formula, space group, case, measured, method, remark, result
Pb₂CGe, Pmn2₁, -, -, PBEsol, -, crystal density 8.524 g/cc; mean nearest-neighbour distance 2.400 Å; cell parameter a 4.017 Å; cell length b 8.331 Å; cell length c 5.811 Å; d_avg (Pb site to first-shell neighbours) 2.344 Å
In₄PbTe₃, I4/mcm, -, -, r2SCAN, -, crystal density 6.940 g/cc; mean nearest-neighbour distance 3.187 Å; cell parameter a 8.824 Å; cell length c 12.90 Å; average distance from the In site to its 9 nearest neighbors 3.453 Å
Na₂Te, P6₃/mmc, -, Na2Te (Fm-3m): density 2.9 g/cm³, PBE, -, crystal density 3.360 g/cc; mean nearest-neighbour distance 3.196 Å; cell parameter a 5.252 Å; cell length c 7.182 Å; average distance from the Te site to its 3 nearest neighbors 3.032 Å
YTaCl₈, P2, -, -, PBE+D3(BJ), -, crystal density 3.290 g/cc; mean nearest-neighbour distance 2.388 Å; cell parameter a 6.238 Å; cell length b 7.424 Å; cell length c 6.250 Å; angle β between the conventional lattice vectors a and c 105.2 °
LaMnO₃, R3̄c, alternating spin-up and spin-down (0001) planes, "LaMnO3 (trigonal R-3c): density 6.785 g/cm³ (polycrystal, XRD Rietveld)", PBEsol, -, crystal density 6.933 g/cc; mean nearest-neighbour distance 2.017 Å
CuAlI₃Br, Cm, -, -, PBE+D3(BJ), -, crystal density 5.191 g/cc; mean nearest-neighbour distance 2.654 Å; cell parameter a 13.15 Å; cell length b 3.893 Å; cell length c 7.002 Å; angle β between the conventional lattice vectors a and c 100.3 °
K3CuCr2O8, P-3m1, -, -, PBE, -, crystal density 3.201 g/cc; mean nearest-neighbour distance 1.938 Å; cell parameter a 5.739 Å; cell length c 7.507 Å; average distance from the Cu site to its 6 nearest neighbors 2.189 Å
Sc2FeSe4, Fd-3m, -, -, PBE, -, crystal density 4.581 g/cc; mean nearest-neighbour distance 2.529 Å; cell parameter a 11.02 Å; average distance from the Fe site to its 4 nearest neighbors 2.454 Å
HfZrO4, I-4m2, -, -, r2SCAN, -, crystal density 6.550 g/cc; mean nearest-neighbour distance 2.062 Å
Cd₆SeS₂Te₃, P31m, -, -, PBE, -, crystal density 5.304 g/cc; mean nearest-neighbour distance 2.657 Å; cell parameter a 7.712 Å; cell length c 7.296 Å; average distance from the Cd site to its 4 nearest neighbors 2.734 Å
Ti₂Ru₂AsP, P6̄, -, -, LDA, -, crystal density 8.077 g/cc; mean nearest-neighbour distance 2.428 Å; cell parameter a 6.212 Å; cell length c 7.451 Å; average distance from the Ti site to its 15 nearest neighbors 2.886 Å
CrS₂, Fd3̄m, biaxially strained by -1.5% in the (001) plane, -, PBEsol, -, crystal density 3.901 g/cc; mean nearest-neighbour distance 2.309 Å; shortest bond length from S to its first coordination sphere 2.309 Å; largest S–ligand distance in the first coordination shell 2.322 Å; out-of-plane strain normal to (001) 1.356 %
Ba₂SrSn₃O₉, P4/mmm, -, -, PBE, -, crystal density 6.666 g/cc; mean nearest-neighbour distance 2.241 Å; cell parameter a 4.153 Å; cell length c 12.46 Å; average distance from the Sn site to its 6 nearest neighbors 2.076 Å
AgSbSe₂, P3m1, -, "AgSbSe2 (halite, Fm-3m): density 6.6 g/cm³", PBEsol, -, crystal density 5.563 g/cc; mean nearest-neighbour distance 2.601 Å; cell parameter a 4.680 Å; cell length c 6.100 Å; average distance from the Ag site to its 4 nearest neighbors 2.716 Å
NaZn₄As₃, P4/mmm, -, -, PBEsol, -, crystal density 5.221 g/cc; mean nearest-neighbour distance 2.620 Å; cell parameter a 4.062 Å; cell length c 9.819 Å; average distance from the Na site to its 20 nearest neighbors 3.709 Å
cubic perovskite RbFeF₃, -, -, a = 4.174 Å (perovskite), r2SCAN, not the ground state, crystal density 4.602 g/cc; mean nearest-neighbour distance 2.248 Å; cell parameter a 4.152 Å; average distance from the Fe site to its 6 nearest neighbors 2.076 Å
CuGeO₂, P4/nmm, -, -, rVV10, -, crystal density 4.782 g/cc; mean nearest-neighbour distance 2.049 Å; cell parameter a 3.828 Å; cell length c 7.970 Å; average distance from the Cu site to its 4 nearest neighbors 1.943 Å
Zr₂Se₃Te, P3̄m1, -, -, PBE+D3(BJ), -, crystal density 5.997 g/cc; mean nearest-neighbour distance 2.736 Å; cell parameter a 3.761 Å; average distance from the Zr site to its 6 nearest neighbors 2.737 Å
MoSe₃, Imma, -, -, PBEsol, -, crystal density 6.245 g/cc; mean nearest-neighbour distance 2.469 Å; cell parameter a 7.064 Å; cell length b 8.616 Å; cell length c 5.817 Å; d_avg (Se site to first-shell neighbours) 2.475 Å
TlYS₂, R3̄m, -, "a = 4.04, c = 22.47 Å (alpha-NaFeO2 type)", PBEsol, -, crystal density 5.925 g/cc; mean nearest-neighbour distance 2.839 Å; cell parameter a 3.961 Å; cell length c 22.11 Å; average distance from the Y site to its 6 nearest neighbors 2.728 Å
Cr₃SiP, P4̄2₁m, -, -, PBEsol, -, crystal density 5.443 g/cc; mean nearest-neighbour distance 2.253 Å; cell parameter a 5.336 Å; cell length c 4.609 Å; average distance from the Si site to its 14 nearest neighbors 2.815 Å
Y₂ScGaN₄, R3̄m, -, -, LDA, -, crystal density 6.052 g/cc; mean nearest-neighbour distance 2.256 Å; cell parameter a 3.263 Å; cell length c 31.11 Å; average distance from the Ga site to its 6 nearest neighbors 2.201 Å
Mg₅Se₄Te, I4̄m2, -, -, r2SCAN, -, crystal density 3.404 g/cc; mean nearest-neighbour distance 2.601 Å; cell parameter a 4.282 Å; cell length c 30.06 Å; average distance from the Mg site to its 4 nearest neighbors 2.618 Å
Ca3ZnO4, Pmm2, -, -, PBEsol, -, crystal density 3.473 g/cc; mean nearest-neighbour distance 2.158 Å; cell parameter a 3.813 Å; cell length b 4.684 Å; cell length c 6.682 Å; average distance from the Ca site to its 5 nearest neighbors 2.288 Å